First-principles data

a (103)-oriented tetragonal O2RaY2 surface [I4/mmm, tetragonal] was studied in r2SCAN+rVV10, where its work function equals 2.7 eV.